Simulation summary

We ran r2SCAN on HSE06 geometries on vanadium replacing Ga in zincblende GaAs in F-43m (charge 0, spin 1, about Td symmetry) and found that its net unpaired spin on all arsenic atoms combined is -0.23 electrons, its net unpaired spin on all gallium atoms combined is 0.08 electrons and its net unpaired spin on all vanadium atoms combined is 2.14 electrons.